{"compound": "tetragonal Hf2Si (dihafnium silicide)", "space_group": "No. 140", "method": "PET-OMat-S (machine-learned potential)", "formation energy [eV/atom]": -0.74, "experimental value": "formation enthalpy -190 kJ/mol, or -0.65 eV/atom (298 K)"}
{"compound": "hexagonal W3Mo2N5", "space_group": "No. 187", "method": "LDA", "remark": "doubtful: it includes the strain energy of another functional's geometry", "formation energy [eV/atom]": -0.85}